First-principles data

According to PBEsol ΔSCF on r2SCAN geometries, an Y-on-Ga substitution (YGa) in monoclinic gallium oxide (charge 0, on the Ga site with 6 O at 1.94 to 2.07 Å, atom: O with 3 Ga at 1.86 to 1.98 Å, 3.1 Å from the defect) (remark: such values missed their lab check) has a ΔEB(O 1s) relative to the same site in the perfect lattice of 0.20 eV and an O 1s core-level shift with respect to the site-averaged pristine bulk value of 0.31 eV.

According to r2SCAN, an interstitial Ga impurity in hydrogenated silicon nitride dielectric (amorphous SiN:H, [H] = 20 at.%) (charge state q = +3, electron chemical potential at midgap, average over the cells' most stable sites) (remark: not checked against measurements; the glass is a bond-switching model; the glass settled further in some cells; the guest binds to a flaw of the glass in some cells) has a heat of solution relative to bulk Ga of 4.95 eV and an incorporation energy relative to an isolated Ga atom of 2.11 eV.

At the r2SCAN+rVV10 level, an inhibitor layer of benzenethiol (bound by PhSH + OH* → C6H5S* + H2O) on amorphous Al2O3 film surface with an areal OH density of 7.2/nm² (supercell area of 1.11 nm²) (remark: this method missed its lab check on layers' densities and losses; one patch of a glass that a learned potential made; the full layer is unfavourable at 200 °C and 100 Pa; the slab has a lower form) shows a reaction energy per newly adsorbed molecule as the surface density rises from 1.8 to 2.7 molecules/nm² of 0.33 eV and a reaction energy per newly adsorbed molecule as the surface density rises from 2.7 to 3.6 molecules/nm² of 0.41 eV.

At the DD-PBE0 on HSE06 geometries level, an O–N defect pair (OC–NC) in 4H-silicon carbide (P6_3mc) (4H polytype, charge 0, spin 1/2, on the hexagonal site of C and the quasi-cubic site of C, about Cs symmetry, nucleus: Si with 4 C at 1.87 to 1.90 Å, 3.1 Å from the atom with the most spin, mean of 2 alike) (remark: this charge is never the stable one; the isotropic part lacks core polarization) shows an isotropic hyperfine interaction with the ²⁹Si nucleus of -39.7 MHz and a ²⁹Si anisotropic hyperfine parameter b (with A∥ = a + 2b) of -0.68 MHz.

At the PBE0-D3(BJ) level, the gas-phase reaction AlBr3(OH2) → AlBr3 + H2O shows a d(Al-O) to the leaving ligand in the reactant of 1.951 Å, a total Wiberg-Mayer bond order to the dissociating ligand of 0.34, a relaxed force constant of the breaking bond of 116 N/m, a net charge on the dissociating ligand in the undissociated reactant from Bader analysis of 0.00 e and a vertical bond dissociation energy, electronic energy only of 135 kJ/mol.

According to r2SCAN, Ru on Ti's site in alpha-Ti (P63/mmc) (remark: the same calculation in PBEsol missed its lab check) has a lowest eigenvalue of the elastic dipole tensor (positive for lattice expansion) of -8.0 eV, a P2, elastic dipole tensor eigenvalue with P1 ≤ P2 ≤ P3 (positive for expansion) of -4.7 eV and a highest principal component of the elastic dipole tensor, P_max (positive for expansion of the host) of 2.3 eV.

At the PBEsol (partly with r2SCAN force constants) + T-matrix and Boltzmann transport level, a Mg-on-Si substitution (MgSi) in β-silicon nitride (P6_3/m) (q = -2, n_def = 1 × 10²⁰ cm⁻³, no scattering by free carriers) (remark: the same calculation in r2SCAN missed its lab check on dopants that give free carriers; this method makes the pure crystal's conductivity far too high) shows an average phonon-defect scattering rate at 2 THz due to the mass difference only of 0.0028 ns⁻¹, an average phonon-defect scattering rate at 3 THz due to the mass difference only of 0.017 ns⁻¹, an average phonon-defect scattering rate at 4 THz due to the mass difference only of 0.042 ns⁻¹, an average phonon-defect scattering rate at 6 THz due to the mass difference only of 0.31 ns⁻¹, an average phonon-defect scattering rate at 8 THz due to the mass difference only of 1.0 ns⁻¹ and an average phonon-defect scattering rate at 12 THz due to the mass difference only of 1.5 ns⁻¹.

According to r2SCAN-D4//ωB97X-D3(BJ), the product complex of the gas-phase reaction Hf(CH3O)3Cp + C6H5OH → Hf(OC6H5)(CH3O)2Cp + CH3OH (singlet; second reactant: a molecular model of a phenolic hydroxyl; surface modeled: an oxidised carbon mask, or a resist) (remark: not checked against measurements) has an enthalpy at 298 K with respect to the infinitely separated reactants of -50.2 kJ/mol.

At the r2SCAN molecular dynamics level, the recoil ejection of Ti from the surface of initially bare TiN(100), then modified (N replaced by O: 8.4 per nm²) (kick along the outward normal to the Ti atom, which has 2 Ti-N and 3 Ti-O bonds to the surface and lies 0.36 Å below the highest atom, 0.71 nm² cell at 0 K) (remark: not checked against measurements; the free atom's calculated spin isn't the real one's) shows a recoil ejection threshold of 6.60 eV and a recoil threshold energy normalised by the frozen-atom removal energy of 0.95.

According to harmonic transition-state theory on r2SCAN+rVV10//rev-vdW-DF2, the reaction CHNH* → HCN* + H* on Mo(321) (remark: the same calculation in rev-vdW-DF2 missed its lab check on barriers) has a log10 kf(200 °C) in s⁻¹ of 1.7, a log10 kf(300 °C) in s⁻¹ of 3.7, a log10 kf(400 °C) in s⁻¹ of 5.1 and a log10 kb (s⁻¹ per site, unit coverages) at 300 °C of -5.0.

According to binary-encounter-Bethe (BEB) theory on Hartree-Fock orbitals with an ωB97M-V threshold, gaseous TiF4(PMe3) (name: tetrafluoro(trimethylphosphine)titanium) (remark: not checked against measurements; Hartree-Fock's electronic state may differ from DFT's) has a Maxwellian-averaged ionization rate coefficient at an electron temperature of 2 eV of 1.8e-16 m³/s, a Maxwellian-averaged ionization rate coefficient at an electron temperature of 3 eV of 1.7e-15 m³/s, a Maxwellian-averaged ionization rate coefficient at an electron temperature of 5 eV of 1.4e-14 m³/s and a Maxwellian-averaged ionization rate coefficient at an electron temperature of 10 eV of 8.9e-14 m³/s.

At the scalar-relativistic r2SCAN level, a neutral Se atom interacting with a neutral Pb atom in vacuum (state: lowest found, ratio: interaction energy / unscreened nuclear repulsion energy) (remark: not checked against measurements; lacks spin-orbit coupling, which matters here) shows a screening function φ(1.1 Å) of 0.00416, a screening function φ(1.2 Å) of 0.00291, a screening function φ(1.3 Å) of 0.00204, a screening function φ(1.4 Å) of 0.00141, a screening function φ(1.5 Å) of 0.000945 and a screening function φ(1.6 Å) of 0.000601.